Relaxed structures from a DFT study of the As vacancy at the Ga core of the Frank partial of vacancy type in GaAs (F-43m)

They can include metastable forms and reference structures, such as a clean host or a free molecule. Learned potentials proposed many of the starting structures, and made any amorphous part.

The defect in the dipole's cell (As307Ga308, charge +3), relaxed in r2SCAN:
615
Lattice="21.3215 -21.2769 -1.8854 20.0624 21.2769 1.9412 0 0 16.0337" pbc="T T T"
Ga 26.283 -11.039 0.027
As 26.292 -8.578 0.035
Ga 28.537 -7.606 0.004
As 33.07 -7.451 0.033
Ga 7.868 -6.643 0.039
As 28.518 -5.189 0.029
Ga 24.047 -4.488 0.046
As 7.918 -4.175 0.03
Ga 30.56 -3.857 0.037
As 35.284 -3.739 0.05
Ga 10.282 -3.622 -0.033
Ga 3.355 -2.954 0.027
As 24.21 -2.031 0.047
Ga 29.548 -1.647 0.016
Ga 26.484 -1.047 0.036
As 3.497 -0.471 0.04
As 37.713 -0.359 0.047
As 19.1 -18.346 0.086
Ga 21.489 -17.582 0.09
As 21.577 -15.12 0.071
Ga 23.934 -14.34 0.058
Ga 16.928 -14.113 0.067
As 23.966 -11.875 0.051
As 16.991 -11.647 0.067
Ga 19.342 -10.95 0.063
Ga 12.428 -10.424 0.068
As 19.384 -8.495 0.065
As 12.444 -7.966 0.085
Ga 21.71 -7.738 0.054
Ga 14.814 -7.403 0.058
Ga 35.278 -6.26 0.052
As 21.74 -5.282 0.058
As 14.85 -4.968 0.061
Ga 17.196 -4.332 0.07
Ga 37.644 -2.853 0.054
As 17.256 -1.91 0.093
Ga 19.574 -1.173 0.072
Ga 12.707 -0.6 0.096
Ga 14.962 2.118 0.222
As 12.608 1.732 0.869
Ga 9.463 7.567 1.789
As 7.354 6.182 1.938
As 14.088 7.66 1.923
As 9.527 10.028 1.875
As 16.304 11.029 1.95
Ga 11.678 11.329 1.913
Ga 27.451 -14.292 2.033
As 27.468 -11.788 2.04
Ga 29.678 -10.625 2.012
As 29.754 -8.159 2.032
Ga 25.145 -7.767 2.038
As 8.963 -7.575 2.048
Ga 31.883 -6.791 2.04
As 25.151 -5.312 2.048
Ga 27.404 -4.382 2.028
As 31.885 -4.263 2.042
As 4.507 -3.834 2.029
Ga 6.897 -3.168 2.031
Ga 34.065 -2.935 2.047
Ga 23.024 -1.242 2.042
As 7.174 -0.655 2.022
As 34.076 -0.318 2.039
Ga 4.812 0.315 2.019
Ga 38.952 0.452 2.049
Ga 31.892 0.969 2.019
As 23.011 1.185 2.048
Ga 25.325 1.931 2.023
As 4.966 2.817 2.009
As 32.098 3.446 1.962
Ga 7.371 3.604 2.018
Ga 34.497 4.013 1.99
As 25.24 4.346 2.021
As 18.535 4.525 2.044
Ga 20.818 5.312 2.023
As 34.626 6.492 2.003
As 27.727 7.415 1.988
As 20.832 7.748 1.993
Ga 30.132 7.832 1.978
Ga 23.135 8.503 2.006
Ga 16.333 8.59 1.963
As 30.122 10.294 1.987
As 23.18 10.937 1.98
Ga 25.521 11.61 1.978
Ga 18.609 11.873 1.963
As 25.564 14.053 1.972
As 18.636 14.326 1.954
Ga 20.976 15.111 1.963
As 21.046 17.567 1.956
As 22.677 -18.408 2.099
Ga 17.92 -17.497 2.081
As 25.112 -15.149 2.066
As 18.048 -15.019 2.072
Ga 20.413 -14.283 2.073
As 20.472 -11.818 2.066
As 13.545 -11.345 2.066
Ga 22.808 -11.048 2.054
Ga 15.9 -10.723 2.072
As 22.838 -8.588 2.055
As 15.924 -8.271 2.073
Ga 18.273 -7.625 2.069
Ga 11.314 -6.97 2.06
As 18.302 -5.186 2.074
As 11.329 -4.486 2.068
Ga 20.619 -4.451 2.06
Ga 13.74 -4.12 2.067
As 20.713 -2.015 2.062
As 27.744 -1.947 2.052
As 13.715 -1.724 2.076
Ga 16.092 -1.075 2.084
As 16.264 1.319 2.1
Ga 18.531 2.095 2.068
Ga 13.986 5.263 2.128
Ga 27.461 5.08 2.352
As 11.563 4.746 2.537
As 12.75 1.498 3.387
As 10.845 6.881 3.663
Ga 12.891 8.278 3.906
As 12.89 10.715 3.925
As 15.148 14.251 3.944
As 17.505 17.599 3.948
As 19.97 20.876 3.947
Ga 26.266 -11.043 4.043
As 26.275 -8.582 4.047
As 12.453 -7.939 4.043
Ga 28.504 -7.584 4.025
As 33.074 -7.463 4.042
As 28.493 -5.183 4.041
Ga 30.557 -3.894 4.05
As 35.284 -3.738 4.05
Ga 3.356 -2.959 4.026
Ga 29.535 -1.706 4.007
As 3.503 -0.476 3.999
Ga 1.163 0.396 3.995
As 30.546 0.475 4.032
Ga 35.363 0.509 4.034
Ga 15.044 2.116 4.034
As 8.553 2.609 4.046
As 35.591 3.038 4.007
Ga 3.746 3.649 3.994
As 28.777 4.068 4.049
As 21.896 4.453 4.04
Ga 31.172 4.47 4.002
Ga 17.43 5.351 4.047
As 31.209 6.926 4.008
Ga 33.577 7.472 4.014
As 24.258 7.635 4.002
As 17.431 7.783 3.988
Ga 26.588 8.303 4.007
Ga 19.724 8.595 4
As 26.641 10.727 3.979
As 19.744 11.04 3.975
Ga 29.024 11.241 3.991
Ga 15.131 11.777 3.953
Ga 22.068 11.81 3.983
As 22.118 14.261 3.97
Ga 24.473 14.974 3.977
Ga 17.468 15.133 3.956
Ga 19.874 18.402 3.956
As 19.097 -18.345 4.091
Ga 21.487 -17.586 4.101
As 21.572 -15.122 4.081
Ga 23.929 -14.345 4.072
Ga 16.944 -14.112 4.078
As 23.954 -11.88 4.062
As 17 -11.646 4.073
Ga 19.347 -10.955 4.072
Ga 12.445 -10.394 4.055
As 19.379 -8.504 4.072
Ga 21.703 -7.761 4.062
Ga 14.821 -7.373 4.083
Ga 7.864 -6.637 4.053
Ga 35.278 -6.26 4.057
As 21.711 -5.315 4.065
As 14.845 -4.936 4.094
Ga 24.012 -4.549 4.054
Ga 17.199 -4.325 4.079
As 7.906 -4.166 4.06
Ga 37.642 -2.85 4.062
As 24.106 -2.116 4.059
As 17.259 -1.904 4.07
Ga 19.577 -1.166 4.056
Ga 26.368 -1.233 4.057
Ga 12.714 -0.79 4.133
As 37.71 -0.356 4.052
Ga 8.248 0.107 4.146
As 26.388 1.148 4.062
As 19.576 1.265 4.096
Ga 21.876 2.018 4.057
As 15.168 4.512 4.09
Ga 24.185 5.213 4.073
Ga 10.275 -3.645 4.175
Ga 11.024 3.087 4.248
As 10.358 -1.226 4.814
Ga 28.611 1.768 4.805
Ga 9.547 7.32 5.784
As 9.592 9.873 5.832
As 7.34 6.144 5.9
As 13.989 7.531 5.942
Ga 11.675 11.307 5.923
Ga 27.484 -14.314 6.047
As 27.48 -11.806 6.036
Ga 29.705 -10.673 5.955
As 29.764 -8.191 6.003
Ga 31.882 -6.797 6.04
Ga 27.399 -4.391 6.05
As 4.472 -3.849 6.04
As 34.132 -0.342 6.047
Ga 4.667 0.336 6.029
Ga 31.941 0.857 6.034
As 4.949 2.819 5.998
As 32.155 3.401 6.013
Ga 7.37 3.596 6.015
Ga 34.53 4.013 6.021
As 25.336 4.341 6.028
Ga 27.659 5.066 6.012
Ga 20.797 5.3 6.049
As 34.648 6.502 6.019
As 27.714 7.461 6
As 20.849 7.74 5.999
Ga 30.115 7.886 6.005
Ga 16.246 8.522 5.983
Ga 23.155 8.497 6.008
As 30.136 10.336 6.001
As 23.184 10.933 5.987
As 16.28 10.982 5.963
Ga 25.526 11.6 5.992
Ga 18.588 11.85 5.975
As 25.563 14.047 5.985
As 18.627 14.31 5.963
Ga 20.969 15.103 5.971
As 21.044 17.562 5.961
As 22.685 -18.406 6.111
Ga 17.936 -17.494 6.096
As 25.128 -15.15 6.074
As 18.056 -15.015 6.086
Ga 20.416 -14.282 6.084
As 20.473 -11.818 6.078
As 13.539 -11.317 6.074
Ga 22.806 -11.05 6.068
Ga 15.904 -10.734 6.077
As 22.835 -8.591 6.068
As 15.926 -8.288 6.077
Ga 25.141 -7.771 6.053
As 8.978 -7.571 6.057
Ga 18.272 -7.632 6.077
Ga 11.367 -7.092 6.075
As 25.144 -5.32 6.06
As 18.292 -5.195 6.082
As 11.417 -4.665 6.083
Ga 20.608 -4.464 6.069
As 31.89 -4.269 6.051
Ga 13.754 -4.011 6.101
Ga 6.84 -3.171 6.063
Ga 34.079 -2.95 6.055
As 20.667 -2.029 6.074
As 27.745 -1.964 6.053
As 13.865 -1.567 6.141
Ga 22.979 -1.261 6.061
Ga 16.215 -1.032 6.09
As 6.927 -0.641 6.083
Ga 38.959 0.452 6.057
As 22.947 1.166 6.065
As 16.067 1.373 6.14
Ga 25.221 1.911 6.061
Ga 18.401 2.109 6.088
As 18.503 4.536 6.073
Ga 13.893 5.077 6.077
As 12.097 3.447 6.384
As 10.389 -1.191 7.344
Ga 28.621 1.81 7.277
As 10.694 6.865 7.844
Ga 12.816 8.2 7.937
As 12.869 10.669 7.934
Ga 26.279 -11.046 8.046
Ga 28.529 -7.623 8.023
As 28.504 -5.213 8.045
As 7.92 -4.175 8.048
Ga 10.284 -3.621 7.985
Ga 3.355 -2.954 8.045
Ga 26.369 -1.225 8.046
Ga 8.336 0.201 7.964
Ga 1.16 0.398 8.033
As 30.542 0.488 8.04
As 8.58 2.82 8.046
As 35.617 3.038 8.028
Ga 3.763 3.65 8.003
As 28.75 4.12 7.966
As 21.918 4.452 8.041
Ga 31.142 4.485 7.996
Ga 24.214 5.202 8.011
As 31.215 6.941 8.007
Ga 33.58 7.493 8.017
As 24.266 7.629 8.008
As 17.443 7.781 7.984
Ga 26.601 8.293 8.013
Ga 19.734 8.591 7.993
As 26.64 10.719 8
As 19.746 11.036 7.98
Ga 29.017 11.253 8.003
Ga 15.108 11.762 7.957
Ga 22.068 11.803 7.987
As 15.141 14.245 7.952
As 22.111 14.253 7.978
Ga 24.461 14.962 7.985
Ga 17.464 15.131 7.962
As 17.506 17.601 7.955
Ga 19.88 18.405 7.963
As 19.993 20.881 7.955
As 19.1 -18.345 8.105
Ga 21.488 -17.582 8.109
As 21.575 -15.12 8.09
Ga 23.932 -14.342 8.077
Ga 16.948 -14.106 8.09
As 23.962 -11.879 8.069
As 17 -11.64 8.086
Ga 19.347 -10.954 8.083
Ga 12.441 -10.403 8.091
As 26.284 -8.588 8.053
As 19.377 -8.503 8.083
As 12.451 -7.948 8.105
Ga 21.7 -7.76 8.072
As 33.07 -7.454 8.05
Ga 14.823 -7.392 8.077
Ga 7.871 -6.643 8.059
Ga 35.277 -6.259 8.068
As 21.707 -5.314 8.076
As 14.852 -4.959 8.08
Ga 24.008 -4.549 8.063
Ga 17.2 -4.329 8.089
Ga 30.554 -3.899 8.054
As 35.284 -3.736 8.067
Ga 37.644 -2.851 8.071
As 24.107 -2.114 8.062
As 17.253 -1.908 8.113
Ga 29.538 -1.704 8.066
Ga 19.57 -1.172 8.092
Ga 12.711 -0.601 8.114
As 3.497 -0.471 8.057
As 37.71 -0.357 8.064
Ga 35.362 0.509 8.061
As 26.411 1.157 8.054
As 19.58 1.259 8.067
Ga 21.877 2.017 8.074
As 15.111 4.524 8.121
Ga 17.386 5.351 8.084
Ga 14.968 2.116 8.243
Ga 10.71 4.355 8.159
As 12.613 1.73 8.888
Ga 9.461 7.567 9.806
Ga 27.633 4.969 9.941
As 14.087 7.661 9.939
As 9.524 10.028 9.892
Ga 11.676 11.326 9.93
Ga 29.677 -10.627 10.032
Ga 27.401 -4.396 10.047
As 4.508 -3.834 10.047
Ga 6.898 -3.168 10.049
As 27.727 -1.965 10.049
As 7.174 -0.655 10.039
Ga 4.812 0.316 10.036
As 4.965 2.818 10.025
As 32.161 3.472 10.016
Ga 7.369 3.605 10.035
Ga 34.549 4.025 10.029
As 25.303 4.367 10.029
Ga 20.821 5.309 10.041
As 7.352 6.183 9.955
As 34.652 6.513 10.022
As 27.728 7.389 9.996
As 20.841 7.746 10.009
Ga 30.116 7.873 10.012
Ga 23.15 8.494 10.003
Ga 16.332 8.589 9.979
As 30.13 10.326 10.008
As 23.184 10.932 9.995
As 16.304 11.028 9.966
Ga 25.525 11.608 9.997
Ga 18.609 11.873 9.979
As 25.566 14.053 9.992
As 18.637 14.326 9.97
Ga 20.976 15.111 9.979
As 21.046 17.568 9.973
As 22.677 -18.408 10.117
Ga 17.928 -17.497 10.109
As 25.112 -15.149 10.084
As 18.05 -15.019 10.099
Ga 20.414 -14.284 10.096
Ga 27.451 -14.292 10.051
As 20.471 -11.82 10.088
As 27.467 -11.789 10.059
As 13.548 -11.338 10.086
Ga 22.807 -11.052 10.076
Ga 15.903 -10.721 10.09
As 22.835 -8.593 10.075
As 15.923 -8.27 10.093
As 29.753 -8.161 10.051
Ga 25.143 -7.775 10.06
As 8.963 -7.574 10.072
Ga 18.273 -7.626 10.088
Ga 11.315 -6.97 10.082
Ga 31.884 -6.797 10.058
As 25.146 -5.323 10.065
As 18.298 -5.188 10.095
As 11.33 -4.485 10.088
Ga 20.615 -4.455 10.083
As 31.888 -4.272 10.058
Ga 13.742 -4.12 10.089
Ga 34.062 -2.934 10.063
As 20.7 -2.018 10.086
As 13.716 -1.724 10.097
Ga 23.009 -1.246 10.072
Ga 16.093 -1.076 10.107
As 34.064 -0.31 10.057
Ga 38.953 0.453 10.065
Ga 31.874 0.989 10.056
As 23.02 1.182 10.079
As 16.27 1.319 10.124
Ga 25.33 1.958 10.085
Ga 18.539 2.092 10.095
As 18.537 4.523 10.066
Ga 13.986 5.264 10.145
As 11.563 4.746 10.552
As 12.751 1.497 11.407
As 10.845 6.88 11.68
As 28.779 4.108 11.92
Ga 12.89 8.278 11.922
As 12.889 10.715 11.942
Ga 28.506 -7.579 12.045
Ga 3.355 -2.958 12.043
As 3.502 -0.476 12.016
Ga 1.163 0.396 12.011
Ga 35.365 0.507 12.049
As 35.603 3.038 12.046
Ga 3.746 3.65 12.012
Ga 31.178 4.489 12.04
Ga 24.203 5.213 12.029
As 31.217 6.942 12.022
Ga 33.585 7.479 12.029
As 24.265 7.635 12.013
As 17.432 7.783 12.003
Ga 26.601 8.287 11.979
Ga 19.725 8.595 12.01
As 26.645 10.716 12.001
As 19.744 11.04 11.99
Ga 29.026 11.243 12.015
Ga 15.13 11.777 11.968
Ga 22.069 11.809 11.993
As 15.148 14.251 11.96
As 22.119 14.261 11.986
Ga 24.474 14.973 11.996
Ga 17.468 15.133 11.971
As 17.505 17.599 11.964
Ga 19.874 18.402 11.972
As 19.97 20.877 11.963
As 19.102 -18.347 12.114
Ga 21.49 -17.586 12.121
As 21.574 -15.123 12.102
Ga 23.93 -14.345 12.092
Ga 16.93 -14.118 12.102
As 23.956 -11.879 12.083
As 16.99 -11.654 12.093
Ga 19.339 -10.958 12.093
Ga 26.268 -11.041 12.063
Ga 12.434 -10.414 12.08
As 26.278 -8.579 12.069
As 19.376 -8.506 12.091
As 12.446 -7.955 12.064
Ga 21.701 -7.758 12.081
As 33.074 -7.464 12.062
Ga 14.813 -7.384 12.105
Ga 7.862 -6.638 12.073
Ga 35.278 -6.261 12.073
As 21.715 -5.31 12.085
As 28.498 -5.178 12.063
As 14.842 -4.944 12.116
Ga 24.017 -4.54 12.07
Ga 17.195 -4.33 12.102
As 7.904 -4.167 12.079
Ga 30.558 -3.878 12.057
As 35.284 -3.739 12.064
Ga 37.643 -2.851 12.077
As 24.123 -2.103 12.077
As 17.261 -1.908 12.094
Ga 29.533 -1.692 12.062
Ga 19.58 -1.167 12.085
Ga 26.387 -1.208 12.069
As 37.712 -0.357 12.066
As 30.528 0.5 12.071
As 26.455 1.175 12.114
As 19.591 1.264 12.125
Ga 21.896 2.014 12.088
Ga 15.043 2.116 12.052
As 8.552 2.609 12.062
As 15.167 4.514 12.107
As 21.911 4.45 12.057
Ga 17.43 5.351 12.065
Ga 10.273 -3.646 12.194
Ga 12.712 -0.791 12.153
Ga 8.248 0.107 12.164
Ga 11.022 3.086 12.264
As 10.357 -1.227 12.832
Ga 28.665 1.895 12.892
Ga 27.506 5.138 13.651
Ga 9.548 7.32 13.802
As 9.593 9.873 13.85
As 7.34 6.144 13.918
Ga 11.676 11.307 13.942
Ga 29.707 -10.67 13.972
As 29.769 -8.187 14.021
Ga 4.666 0.336 14.046
Ga 31.963 0.861 14.042
As 4.949 2.819 14.015
As 32.129 3.389 14.042
Ga 7.37 3.596 14.033
As 34.628 6.489 14.038
As 13.989 7.532 13.958
As 27.721 7.465 14.034
As 20.845 7.74 14.012
Ga 30.131 7.852 14.042
Ga 16.246 8.523 13.998
Ga 23.146 8.503 14.003
As 30.128 10.31 14.024
As 23.182 10.936 14.001
As 16.279 10.983 13.978
Ga 25.527 11.593 14.007
Ga 18.587 11.851 13.989
As 25.563 14.042 14.003
As 18.626 14.31 13.979
Ga 20.968 15.102 13.986
As 21.044 17.562 13.977
As 22.688 -18.408 14.129
Ga 17.929 -17.497 14.114
As 25.131 -15.15 14.092
As 18.05 -15.018 14.104
Ga 20.413 -14.282 14.102
Ga 27.486 -14.314 14.064
As 20.471 -11.817 14.096
As 27.483 -11.805 14.054
As 13.481 -11.41 14.091
Ga 22.806 -11.045 14.086
Ga 15.854 -10.784 14.095
As 22.837 -8.585 14.085
As 15.902 -8.326 14.095
Ga 25.142 -7.761 14.073
As 8.974 -7.581 14.075
Ga 18.253 -7.65 14.096
Ga 11.362 -7.099 14.093
Ga 31.884 -6.787 14.057
As 25.152 -5.306 14.077
As 18.291 -5.207 14.101
As 11.414 -4.671 14.101
Ga 20.609 -4.464 14.09
Ga 27.403 -4.376 14.07
As 31.887 -4.259 14.066
Ga 13.75 -4.015 14.119
As 4.471 -3.849 14.056
Ga 6.838 -3.17 14.08
Ga 34.08 -2.954 14.07
As 20.687 -2.027 14.096
As 27.76 -1.945 14.061
Ga 23.005 -1.254 14.09
Ga 16.212 -1.033 14.109
As 6.926 -0.64 14.1
As 34.14 -0.351 14.061
Ga 38.96 0.45 14.074
As 22.995 1.173 14.097
Ga 25.289 1.893 14.12
Ga 18.398 2.109 14.103
Ga 34.507 4.009 14.05
As 25.301 4.328 14.053
As 18.508 4.537 14.089
Ga 13.89 5.077 14.093
Ga 20.804 5.301 14.059
As 13.863 -1.57 14.16
As 16.064 1.373 14.157
As 12.094 3.449 14.399
As 10.387 -1.192 15.36
Ga 28.912 2.353 15.356
As 10.696 6.863 15.862
Ga 8.335 0.2 15.98
As 30.53 0.553 16.037
As 35.607 3.031 16.045
Ga 3.766 3.65 16.02
Ga 30.717 4.169 15.991
Ga 24.204 5.242 16.032
As 31.07 6.718 16.021
Ga 33.464 7.367 16.035
As 24.234 7.652 16.027
As 17.442 7.782 15.999
Ga 12.818 8.2 15.955
Ga 26.562 8.281 16.033
Ga 19.732 8.594 16.007
As 12.87 10.669 15.952
As 26.64 10.707 16.019
As 19.743 11.037 15.996
Ga 29.018 11.241 16.021
Ga 15.109 11.762 15.973
Ga 22.065 11.804 16.003
As 15.142 14.245 15.968
As 22.109 14.253 15.994
Ga 24.46 14.962 16
Ga 17.464 15.131 15.979
As 17.506 17.599 15.971
Ga 19.88 18.404 15.98
As 19.994 20.88 15.971
Ga 1.16 0.397 16.05
Ga 35.366 0.502 16.075
As 19.579 1.259 16.077
As 26.643 1.373 16.089
Ga 21.875 2.014 16.081
As 8.58 2.819 16.062
As 15.11 4.526 16.136
As 21.921 4.451 16.056
Ga 17.384 5.353 16.097
Ga 10.71 4.354 16.178
